First-principles data

| Crystal | Space group | Theory | Calculated excess of the least direct gap over the band gap, by the optimally tuned hybrid [eV] |
|---|---|---|---|
| TaNbCl8 (tantalum niobium chloride) | C2 | an optimally tuned hybrid (PBE-based, with a spin-orbit correction) | 0.03 |
| Ga2IBr | P-1 | an optimally tuned hybrid (PBE-based, with a spin-orbit correction) | 0.00 |